Calculated properties

formula	case	method	remark	result
neutral Sb atom interacting with a neutral Tl atom in vacuum	most stable electronic state found within the spin-unrestricted approach	scalar-relativistic PBE0	unlike r2SCAN's	N↑ − N↓ at 0.5 Å separation 2
neutral Rh atom interacting with a neutral In atom in vacuum	most stable electronic state found within the spin-unrestricted approach	scalar-relativistic ωB97M-V	unlike r2SCAN's	N↑ − N↓ at 0.4 Å separation 2
an isolated pair of neutral Ti and Y atoms	lowest electronic state found, spin-unrestricted	scalar-relativistic r2SCAN	-	N↑ − N↓ at 1.2 Å separation 3; N↑ − N↓ at 1.3 Å separation 3; N↑ − N↓ at 1.4 Å separation 3; N↑ − N↓ at 1.5 Å separation 1; N↑ − N↓ at 1.6 Å separation 1; N↑ − N↓ at 1.8 Å separation 1
neutral Co atom interacting with a neutral Cu atom in vacuum	most stable electronic state found within the spin-unrestricted approach	scalar-relativistic LDA	unlike r2SCAN's	N↑ − N↓ at 0.5 Å separation 0.00; N↑ − N↓ at 0.9 Å separation 0.00; N↑ − N↓ at 1.3 Å separation 0.00